Calculated properties

compound & symmetry & case & theory & remark & electron effective mass [m_e] \\
\hline
monoclinic SnWO5 & Pm, no. 6 & ε_biax = +1.5% in the (001) plane, all other strains zero & PBEsol & doubtful & 0.45 \\